Simulation summary

Calculations on a Ga atom (bonded to 4 O at 1.82 to 1.92 Å) in am-InGaZnO$_4$ (quenched structure 5, no defects) with LAK on r2SCAN geometries (remark: such values missed their lab check; a learned potential made the glass) yield a ⁷¹Ga quadrupolar coupling constant C_Q of -19.3 MHz.